Simulation summary

DD-PBE0 on HSE06 geometries predicts that the (Li_Zn + F_O) complex in monoclinic InGaZnO₄ (No. 10) (Ga and Zn ordered in rows, charge +2, spin 1, on the O site with 3 In and 1 Zn at a mean 2.12 Å, about C1 symmetry, nucleus: Ga with 5 O at 1.85 to 2.09 Å, 1.97 Å from the atom with the most spin, mean of 2 alike) has a quadrupole coupling eQVzz/h of ⁶⁹Ga of 22.4 MHz and a net spin on the atom (in its Voronoi cell) of -0.010 electrons. r²SCAN+rVV10//rev-vdW-DF2 predicts that C₂H₂_ad → 2 CH_ad on Ru(101̄5) (remark: the same calculation in rev-vdW-DF2 missed its lab check) has an activation barrier from the adsorbed reactant of 1.11 eV and an energy of the transition state relative to the gas-phase reactant of -2.54 eV. r²SCAN+rVV10 predicts that the ligand transfer F* + SiBr4 → Br* + SiFBr3, which hands Br to a top La atom (originally bonded to 9 F) on (0001) surface of LaF₃ (in-plane supercell area: 1.33 nm2) has a zero-point correction to the activation barrier (from the adsorbed state) of 0.01 eV, a zero-point correction to the transition-state energy (relative to the separated reactants) of 0.03 eV, a zero-point correction to the adsorption energy before reaction of 0.01 eV and a zero-point correction to the reaction energy (from the separated reactants to the separated products) of 0.02 eV. HSE06 (relaxed in HSE06) gives the O-site N dopant in amorphous InGaZnO (In/Ga/Zn = 1/4/1) (Ga–O bond distances of 1.83, 1.92 and 2.15 Å at this oxygen site before the defect is introduced) (remark: a learned potential made the glass; not checked against measurements, and a related check on crystals missed; one site in one model; includes a lasting rearrangement of the glass) a transition level below conduction band (+1/0) of 0.92 eV, a transition level above valence band (+1/-1) of 1.89 eV and a transition level above valence band (+1/0) of 2.10 eV. ωB97M-V with measured sublimation enthalpies and rev-vdW-DF2's formation energy of the solid predicts that the reaction Ta((CH3)3CN)(N(CH3)2)3(g) + 3 [Al(CH3)2Cl]2(g) → Al3Ta(s) + 3 Al(CH3)Cl2(g) + CH3C(CH2)CH3(g) + 3 CH3NCH2(g) + 3/2 C2H4(g) + HCN(g) + 2 H2(g) + 5 CH4(g) (remark: this method missed its lab check) has a reaction enthalpy at 298 K of 8.57 eV. r²SCAN+rVV10 predicts that the etch step (*O)2Si(OH)2 + H2O(g) → (*O)Si(OH)3 + *OH (H2O breaking the Si-O back bond, with a neighbouring group of the surface as the proton's relay) on α-quartz SiO₂(0001) with a geminal silanol density of 9.7 nm⁻² (lateral cell size: 1.44 nm²) has a Si-O distance at the transition state (a bond that the reaction forms) of 1.75 Å, a O-H distance at the transition state (a bond that the reaction forms, shorter of two) of 1.14 Å, a O-H distance at the transition state (a bond that the reaction forms, longer of two) of 1.32 Å, a O-H distance at the transition state (a bond that the reaction breaks, shorter of two) of 1.10 Å, a O-H distance at the transition state (a bond that the reaction breaks, longer of two) of 1.32 Å and a Si-O distance at the transition state (a bond that the reaction breaks) of 1.93 Å. r²SCAN+rVV10 gives an S atom (in SH; bonded to H, and to Hf of the surface; accepting an H bond from O) of reacted H2S (split into SH (on Hf) and H (on O)) on clean (001)-oriented monoclinic HfO₂ surface (areal coverage of 0.95 per square nanometer) (remark: the surface is metastable, as it has a lower form; other products may be lower) a bond length S-H of 1.35 Å, a bond length S-Hf (to the surface) of 2.51 Å, a hydrogen-bond length from H to its acceptor (accepted from O) of 2.47 Å and a height above the adsorbate-free surface's top heavy atom of 1.0 Å. B3LYP-D4/C-PCM with no outer waters gives [Bi(C₆H₅O₇)(H₂O)₄] dissolved in water (distorted capped trigonal prismatic, singlet, ligand bound by 1 alcohol O and 2 carboxyl O, protonated at carboxyl O; ligand, in any protonation state: citrate) a O-H bond length of the most positive H of 0.971 Å, a zero-point energy of 555.9 kJ/mol and a coordination number of Bi of 7. ωB97M-V//PBE0-D3(BJ) predicts that the gas-phase reaction Sb(OiPr)3 → Sb(OiPr)2 + OiPr (remark: not checked against measurements) has a bond dissociation enthalpy at 298 K of 324.4 kJ/mol, a Gibbs energy of reaction at 298 K and 1 bar of 266 kJ/mol, a Gibbs energy of reaction at 500 K and 1 bar of 224 kJ/mol and a Gibbs energy of reaction at 700 K and 1 bar of 183 kJ/mol. harmonic transition-state theory on RPBE//rev-vdW-DF2 predicts that the surface reaction Ta(HBr)(NH₂)Br₄* → Ta(NH₂)Br₄* + HBr* on the N termination of ε-phase TaN(101̄1) (remark: only an estimate, as no saddle converged; a reactant or product has no intact minimum; further bonds break past the saddle) has a log10 of the forward rate constant in s⁻¹ (200 °C) of 12.8, a log10 of the forward rate constant in s⁻¹ (300 °C) of 12.7 and a log10 of the forward rate constant in s⁻¹ (400 °C) of 12.6. GGA-PBEsol gives the band of the Si-Cl stretch of Cl bonded to Si (mixed with the motion of the slab's own bonds; one mode per cell) at the reacting site before the step Cl* + H* → HCl(g) (at the two atoms of one dimer (Si-Cl and Si-H)) on (001)-oriented silicon (2×1 surface, bare apart from the active site) (slab model with a cell area of 2.4 nm²) (remark: not checked against measurements; rough, from few k-points) an infrared intensity (per cell, summed over both in-plane directions) of 57 km/mol. RPBE//rev-vdW-DF2 gives Si₂H₆* dissociation to 2 SiH₃* on Ir(111) pre-covered with 7.8 Si atoms/nm² (periodic surface cell of 1.03 square nanometres) a reverse activation barrier from the separately adsorbed products of 2.14 eV and an energy of the transition state relative to the gas-phase reactant of 1.12 eV. RPBE//rev-vdW-DF2 predicts that a tetragonal VAl₃(1 0 2) slab (No. 139) (axes: 3.8 × 3.8 × 8.3 Å) (remark: not checked against measurements) has a work function of 3.97 eV. HSE06 hybrid DFT predicts that interstitial hydrogen near the interface between amorphous HfO₂ and the underlying amorphous InGa₃Zn₂O₈ (amorphous HfO₂ layer, 6.0 Å away from interface 2, bonded to 1 oxygen when the charge is +1 and to 2 hafnium when it is -1) (remark: one site in one model; one charge is only metastable; not converged with the cell's size; this method missed its lab check; includes rebonding) has a mass-weighted displacement ΔQ between the charge states (+1/-1) of 22.7 amu^½ Å. r²SCAN with HSE06 band edges gives Mo_Al in rhombohedral AlF₃ (remark: less sure for a partly filled d or f shell; an unsure finite-size correction; the host's gap may be too narrow) a transition level above valence band (+2/+1) of 2.47 eV and a transition level below conduction band (+2/+1) of 8.05 eV. transition-state theory on rev-vdW-DF2//r²SCAN+rVV10 predicts that the reaction pyridine → C5H4N* + H* (by C-H scission) on bare C54 TiSi₂(001) surface (cell footprint 1.57 nm², gas pressure set to 10 Pa) (remark: this method missed its lab check on sticking probabilities; assumes that the H is carried off; other bonds change too; the slab has a lower form) has a log10 of the net rate per site in s⁻¹, ignoring competing reactions (150 °C) of 4.5, a log10 of the net rate per site in s⁻¹, ignoring competing reactions (250 °C) of 4.4, a log10 of the net rate per site in s⁻¹, ignoring competing reactions (350 °C) of 4.4 and a log10 of the net rate per site in s⁻¹, ignoring competing reactions (450 °C) of 4.3. r²SCAN+rVV10 predicts that the reaction N-SiCl3* + N2H4 → N-SiCl2(NHNH2)* + HCl (co-reactant's ligand exchange; following N-H* + SiCl4 → N-SiCl3* + HCl; the grafted Si is bonded to one NH of the surface) on (0001) surface of β-Si₃N₄ covered by 6.0 NH₂ and 6.0 NH per nm² (1.50 nm² simulation cell) has a zero-point correction to the activation barrier (from the adsorbed state) of -0.06 eV, a zero-point correction to the transition-state energy (relative to the separated reactants) of 0.08 eV and a zero-point correction to the adsorption energy before reaction of 0.14 eV. ωB97M-V/C-PCM//B3LYP-D4 gives the aqueous cleavage of the Si-C bond of Si(OH)2F-CH3 (a cluster model of a low-k organosilicate) by HF (3 further explicit waters, etchant at 1 mol/L, associative path) (remark: this method missed its lab check) a Gibbs energy of the reactant complex relative to the separated reactants (25 °C) of 22.9 kJ/mol, a Gibbs energy of the first transition state relative to the separated reactants (Si-F forms and H transfer, 25 °C) of 57.8 kJ/mol, a Gibbs energy of the intermediate relative to the separated reactants (adduct, 25 °C) of 48.6 kJ/mol, a Gibbs energy of the second transition state relative to the separated reactants (Si-C breaks and 2 H transfers, 25 °C) of 158.7 kJ/mol and a Gibbs energy of the product complex relative to the separated reactants (25 °C) of -90.5 kJ/mol. r²SCAN+rVV10 gives a wurtzite Al₀.₇₅Sc₀.₂₅N(0001) capacitor with short-circuited Cr(111) electrodes (8 cation planes thick, ordered alloy with zigzag chains of the rarer cation, bcc Cr strained to fit the film, abrupt single-domain model, planes counted from the interface that the polarization points away from) (remark: not checked against measurements; the electrode is strained by up to 7.1%; an electrode reconstructed) a density of states at the Fermi level in cation plane 1 of 0.022 per eV per cation, a density of states at the Fermi level in cation plane 2 of 0.0013 per eV per cation, a density of states at the Fermi level in cation plane 3 of 0.00015 per eV per cation, a density of states at the Fermi level in cation plane 4 of 2.9e-05 per eV per cation, a density of states at the Fermi level in cation plane 5 of 9e-05 per eV per cation and a density of states at the Fermi level in cation plane 6 of 0.00075 per eV per cation. PBE0-D3(BJ)//ωB97X-D3(BJ) gives gaseous Zr(MeCp)Me⁻ (quartet, anion of: methyl(methylcyclopentadienyl)zirconium) (remark: a ground state's spin is unsure) an electronic energy of the doublet relative to the quartet of 0.10 eV.